{"formula": "bare TiN(100) surface", "case": "reaction Ru(EtCp)2 → C14H17Ru* + H* (by C-H scission, on the surface's metal atoms; Ru(EtCp)2 = bis(ethylcyclopentadienyl)ruthenium) at a full inhibitor layer of benzotriazole (bound by benzotriazole → C6H4N3* + ½ H2; 5.0 per nm²), 1.78 nm² supercell, gas pressure 10 Pa", "xc": "transition-state theory on r2SCAN+rVV10", "remark": "not checked against measurements; from a constrained structure, not a true saddle; the final products' energy is unknown; with estimated vibrations", "base-10 logarithm of the per-site net rate in s⁻¹ at 150 °C, assuming no competing reactions": -52.0, "base-10 logarithm of the per-site net rate in s⁻¹ at 250 °C, assuming no competing reactions": -42.2, "base-10 logarithm of the per-site net rate in s⁻¹ at 350 °C, assuming no competing reactions": -35.6}
{"formula": "W(110) (clean surface)", "case": "reaction Hf(NMe2)4 → C8H23HfN4* + H* (by C-H scission; Hf(NMe2)4 = tetrakis(dimethylamido)hafnium) at a full inhibitor layer of ethanol (bound by EtOH → C2H5O* + ½ H2; 6.7 per nm²), 1.48 nm² supercell, gas pressure 10 Pa", "xc": "transition-state theory on r2SCAN+rVV10", "remark": "not checked against measurements; a product has no bond to the surface, and might desorb; an unconfirmed saddle; assumes that the H is carried off; the inhibitors move aside, over an unknown barrier; with estimated vibrations", "base-10 logarithm of the per-site net rate in s⁻¹ at 150 °C, assuming no competing reactions": -22.5, "base-10 logarithm of the per-site net rate in s⁻¹ at 250 °C, assuming no competing reactions": -19.5, "base-10 logarithm of the per-site net rate in s⁻¹ at 350 °C, assuming no competing reactions": -17.4}
{"formula": "amorphous HfO2 with 6.7×10¹⁴ OH/cm²", "case": "reaction O-H* + HfCl4 → O-HfCl3* + HCl at a full inhibitor layer of butylphosphonic acid (bound by BuPO3H2 + OH* → PC4H10O3* + H2O; 3.3 per nm²), 1.19 nm² supercell, gas pressure 10 Pa", "xc": "transition-state theory on r2SCAN+rVV10", "remark": "not checked against measurements; one patch of a glass that a learned potential made; the top may be a constrained point on the way into the layer; with estimated vibrations", "base-10 logarithm of the per-site net rate in s⁻¹ at 150 °C, assuming no competing reactions": 1.5, "base-10 logarithm of the per-site net rate in s⁻¹ at 250 °C, assuming no competing reactions": 2.1, "base-10 logarithm of the per-site net rate in s⁻¹ at 350 °C, assuming no competing reactions": 1.6}
{"formula": "methyl-functionalized amorphous SiO2 (model of SiOCH) with 2.8 Si-CH3/nm² and 1.4 OH/nm²", "case": "reaction HCOOH → CH2O2(CH3)* (in which the surface's Si-C bond parts, with what it took from the surface in brackets), 1.45 nm² supercell, gas pressure 10 Pa", "xc": "transition-state theory on optB88-vdW//r2SCAN+rVV10", "remark": "r2SCAN+rVV10 missed its lab check on sticking probabilities; one patch of a glass that a learned potential made; the slab may have a lower form; with estimated vibrations", "base-10 logarithm of the per-site net rate in s⁻¹ at 150 °C, assuming no competing reactions": -29.9, "base-10 logarithm of the per-site net rate in s⁻¹ at 250 °C, assuming no competing reactions": -24.3, "base-10 logarithm of the per-site net rate in s⁻¹ at 350 °C, assuming no competing reactions": -20.6, "base-10 logarithm of the per-site net rate in s⁻¹ at 450 °C, assuming no competing reactions": -17.8}
{"formula": "Ru(0001) (clean surface)", "case": "reaction Ru(tmm)(CO)3 → C7H5O3Ru* + H* (by C-H scission; Ru(tmm)(CO)3 = tricarbonyl(trimethylenemethane)ruthenium) at a full inhibitor layer of CF3COOH (bound by CF3COOH → C2O2F3* + ½ H2; 6.3 per nm²), 1.57 nm² supercell, gas pressure 10 Pa", "xc": "transition-state theory on optB88-vdW//r2SCAN+rVV10", "remark": "not checked against measurements; a surface atom is drawn up, over an unknown barrier; from a constrained structure, not a true saddle; the final products' energy is unknown; the inhibitors move aside, over an unknown barrier; with estimated vibrations", "base-10 logarithm of the per-site net rate in s⁻¹ at 150 °C, assuming no competing reactions": -77.6, "base-10 logarithm of the per-site net rate in s⁻¹ at 250 °C, assuming no competing reactions": -63.0, "base-10 logarithm of the per-site net rate in s⁻¹ at 350 °C, assuming no competing reactions": -53.1}
{"formula": "amorphous Si3N4 with 4.3 NH2 and 4.3 NH per nm²", "case": "reaction N-H* + SiH2(NEt2)2 → N-SiH2(NEt2)* + HNEt2 (SiH2(NEt2)2 = bis(diethylamino)silane), 2.33 nm² cell, gas at 10 Pa", "xc": "transition-state theory on optB88-vdW//r2SCAN+rVV10", "remark": "r2SCAN+rVV10 missed its lab check on sticking probabilities; its edge-sharing tetrahedra may be unusually reactive; one patch of a glass that a learned potential made; the slab has a lower form", "base-10 logarithm of the per-site net rate in s⁻¹ at 150 °C, assuming no competing reactions": -7.1, "base-10 logarithm of the per-site net rate in s⁻¹ at 250 °C, assuming no competing reactions": -6.4, "base-10 logarithm of the per-site net rate in s⁻¹ at 350 °C, assuming no competing reactions": -5.9, "base-10 logarithm of the per-site net rate in s⁻¹ at 450 °C, assuming no competing reactions": -5.5}
{"formula": "amorphous Al2O3 with 7.2×10¹⁴ OH/cm²", "case": "reaction O-[C4H12NSi]* + HfCl4 → O-HfCl3* + [C4H12NSi]Cl at a full inhibitor layer of bis(dimethylamino)dimethylsilane (bound by SiMe2(NMe2)2 + H* → SiC4H12N* + C2H7N; 1.8 per nm²), less one molecule per cell,, 1.11 nm² supercell, gas pressure 10 Pa", "xc": "transition-state theory on HSE06-D3(BJ)//r2SCAN+rVV10", "remark": "not checked against measurements; an unconfirmed saddle; one patch of a glass that a learned potential made; the slab has a lower form; with estimated vibrations", "base-10 logarithm of the per-site net rate in s⁻¹ at 150 °C, assuming no competing reactions": -20.2, "base-10 logarithm of the per-site net rate in s⁻¹ at 250 °C, assuming no competing reactions": -13.8, "base-10 logarithm of the per-site net rate in s⁻¹ at 350 °C, assuming no competing reactions": -9.5}
{"formula": "amorphous TiO2 with 4.1×10¹⁴ OH/cm²", "case": "reaction OH* + AcOH → OAc* + H2O (AcOH = acetic acid), 1.46 nm² supercell, gas pressure 10 Pa", "xc": "transition-state theory on HSE06-D3(BJ)//r2SCAN+rVV10", "remark": "r2SCAN+rVV10 missed its lab check on sticking probabilities; one patch of a glass that a learned potential made", "base-10 logarithm of the per-site net rate in s⁻¹ at 150 °C, assuming no competing reactions": 4.5, "base-10 logarithm of the per-site net rate in s⁻¹ at 250 °C, assuming no competing reactions": 4.5, "base-10 logarithm of the per-site net rate in s⁻¹ at 350 °C, assuming no competing reactions": 4.4, "base-10 logarithm of the per-site net rate in s⁻¹ at 450 °C, assuming no competing reactions": 4.4}
{"formula": "bare Si(100) in the p(2×2) buckled-dimer reconstruction", "case": "reaction Ge2H6 → GeH2(GeH3)* + H*, 1.18 nm² supercell, gas pressure 10 Pa", "xc": "transition-state theory on rev-vdW-DF2//r2SCAN+rVV10", "remark": "this method missed its lab check on sticking probabilities; a lower path may exist; with estimated vibrations", "base-10 logarithm of the per-site net rate in s⁻¹ at 150 °C, assuming no competing reactions": 4.3, "base-10 logarithm of the per-site net rate in s⁻¹ at 250 °C, assuming no competing reactions": 4.2, "base-10 logarithm of the per-site net rate in s⁻¹ at 350 °C, assuming no competing reactions": 4.1, "base-10 logarithm of the per-site net rate in s⁻¹ at 450 °C, assuming no competing reactions": 3.7}
{"formula": "Mo(110) (clean surface)", "case": "reaction Mo(CO)6 → Mo(CO)5* + CO* at a full inhibitor layer of hexafluoroacetylacetone (enol) (bound by Hhfac → C5HO2F6* + ½ H2; 2.6 per nm²), less one molecule per cell,, 1.54 nm² supercell, gas pressure 10 Pa", "xc": "transition-state theory on r2SCAN+rVV10", "remark": "not checked against measurements; from a constrained structure, not a true saddle; the top may be a constrained point on the way into the layer; with estimated vibrations", "base-10 logarithm of the per-site net rate in s⁻¹ at 150 °C, assuming no competing reactions": 4.2, "base-10 logarithm of the per-site net rate in s⁻¹ at 250 °C, assuming no competing reactions": 4.1, "base-10 logarithm of the per-site net rate in s⁻¹ at 350 °C, assuming no competing reactions": 3.8}
{"formula": "Cu2O(100) with 5.6 bridging OH per nm² (a model of copper's native oxide)", "case": "reaction Hf(NO3)4 → Hf(NO3)3* + NO3*, 1.43 nm² cell, gas at 10 Pa", "xc": "transition-state theory on HSE06-D3(BJ)//r2SCAN+rVV10", "remark": "r2SCAN+rVV10 missed its lab check on sticking probabilities; the product can fall back, so it assumes a further step that takes 1 s; with estimated vibrations", "base-10 logarithm of the per-site net rate in s⁻¹ at 150 °C, assuming no competing reactions": -5.1, "base-10 logarithm of the per-site net rate in s⁻¹ at 250 °C, assuming no competing reactions": -2.5, "base-10 logarithm of the per-site net rate in s⁻¹ at 350 °C, assuming no competing reactions": -4.3, "base-10 logarithm of the per-site net rate in s⁻¹ at 450 °C, assuming no competing reactions": -5.8}